First-principles data

According to r2SCAN, monoclinic Cu2GeS3 [Cc] has an electron effective mass of 0.13 electron masses.